Simulation summary

At the r²SCAN level, YBiIn<sub>2</sub>O<sub>6</sub> (yttrium bismuth indium oxide) (space group No. 187) (SL with (m, n) = (2, 2)) shows a mean electron mass of 0.50 electron masses.
At the SCAN level, NaLiTa2O6 (space group R3) (2 + 2 superlattice) shows a mean electron mass of 0.94 electron masses.
According to PBEsol+D3(BJ), BaClHO (space group No. 186) has a mean electron mass of 0.42 electron masses.
According to GGA-PBEsol, Fr<sub>2</sub>PtH<sub>2</sub> (francium platinum hydride) (space group No. 139) has a mean electron mass of 0.31 electron masses.
At the HSEsol level, MgP2 (space group I4122) shows a mean electron mass of 0.21 electron masses.
According to r²SCAN, Ca<sub>2</sub>MoO<sub>8</sub>Se (space group No. 82) (SL with (m, n) = (1, 1)) (remark: doubtful) has a mean electron mass of 5.45 electron masses.
At the HSE06+D3 level, 4H-tin diselenide shows a mean electron mass of 0.32 electron masses. Experiment gives SnSe2 (trigonal, P-3m1) an electron mass of 0.4 m_e.
At the HSE06 level, BeCdMgSSe<sub>2</sub> (space group No. 25) (SL with (m, n) = (1, 1)) shows a mean electron mass of 0.21 electron masses.
According to r2SCAN+rVV10, Cs<sub>2</sub>MnCdBr<sub>6</sub> (cesium manganese cadmium bromide) (space group No. 164) (SL with (m, n) = (1, 1)) has a mean electron mass of 0.66 electron masses.
According to LDA (VWN), KInO<sub>2</sub> (potassium indium oxide) (space group No. 194) has a mean electron mass of 0.30 electron masses.
At the LDA level, CaCsMgRbSb<sub>2</sub> (space group No. 25) (SL with (m, n) = (1, 1)) shows a mean electron mass of 0.15 electron masses.
At the r²SCAN level, BaSe<sub>4</sub>SrTe<sub>2</sub> (space group No. 4) (SL with (m, n) = (2, 2)) shows a mean electron mass of 0.77 electron masses.
According to LDA (VWN), LiLuPdGe (lithium lutetium palladium germanide) (space group No. 216) has a mean electron mass of 0.30 electron masses.
At the r²SCAN level, RbKNb<sub>2</sub>O<sub>6</sub> (rubidium potassium niobium oxide) (space group No. 38) (SL with (m, n) = (2, 2)) shows a mean electron mass of 0.58 electron masses.
According to LDA, KRbCu<sub>2</sub>C<sub>4</sub> (potassium rubidium copper carbide) (space group No. 123) (SL with (m, n) = (1, 1)) (remark: doubtful) has a mean electron mass of 0.53 electron masses.
At the MS2 level, S<sub>2</sub>Se<sub>2</sub>SrY<sub>2</sub> (space group No. 3) (SL with (m, n) = (2, 2)) shows a mean electron mass of 0.47 electron masses.
At the LAK level, ordered Si<sub>0.5</sub>Ge<sub>0.5</sub>O<sub>2</sub> (space group No. 17) (SL with (m, n) = (2, 2)) shows a mean electron mass of 0.53 electron masses.
At the GGA-PBEsol level, Ba<sub>2</sub>Ca<sub>4</sub>SeTe<sub>5</sub> (space group No. 12) (remark: doubtful) shows a mean electron mass of 0.35 electron masses.
According to WC, MgS<sub>2</sub>Se<sub>2</sub>Sr<sub>3</sub> (space group No. 99) (SL with (m, n) = (2, 2)) has a mean electron mass of 0.41 electron masses.
At the LAK level, CsKAu<sub>2</sub>Cl<sub>8</sub> (cesium potassium gold chloride) (space group No. 5) (SL with (m, n) = (1, 1)) (remark: doubtful) shows a mean electron mass of 8.00 electron masses.
At the r²SCAN level, Ba2Ca2SSeTe2 (space group Pm) (1:1 superlattice) (remark: doubtful) shows a mean electron mass of 0.40 electron masses.
According to GGA-PBEsol, ordered ZnS<sub>0.5</sub>Se<sub>0.5</sub> (space group No. 122) has a mean electron mass of 0.13 electron masses.
According to HSE06, ordered Sn<sub>0.5</sub>Ge<sub>0.5</sub>S<sub>2</sub> (space group No. 82) (SL with (m, n) = (1, 1)) has a mean electron mass of 0.42 electron masses.
At the GGA-PBEsol level, Li2MnCl4 (space group Cmmm) (remark: doubtful) shows a mean electron mass of 1.80 electron masses.
According to HSE06, cubic inverse perovskite OSiSr<sub>3</sub> (remark: doubtful: the gap is so narrow that the bands may be inverted) has a mean electron mass of 0.06 electron masses.
At the WC level, FScSe (space group No. 129) shows a mean electron mass of 0.48 electron masses.
According to HSE06, Cs<sub>2</sub>LuScTe<sub>4</sub> (cesium lutetium scandium telluride) (space group No. 166) (SL with (m, n) = (1, 1)) has a mean electron mass of 0.54 electron masses.
According to GGA-PBEsol, CsRbMg2Sb2 (space group P4mm) has a mean electron mass of 0.28 electron masses.
According to r²SCAN, AsB<sub>2</sub>P (space group No. 115) (SL with (m, n) = (2, 2)) has a mean electron mass of 0.32 electron masses.
At the HSE06 level, GeNa<sub>4</sub>O<sub>6</sub>Si (space group No. 8) (SL with (m, n) = (2, 2)) shows a mean electron mass of 0.47 electron masses.
According to GGA-PBEsol, Pt2SnGeO2 (space group Pc) (2 + 2 superlattice) has a mean electron mass of 0.28 electron masses.
According to r²SCAN, ordered Hf<sub>0.5</sub>Zr<sub>0.5</sub>O<sub>2</sub> (space group No. 6) (SL with (m, n) = (1, 1)) (remark: doubtful) has a mean electron mass of 1.19 electron masses.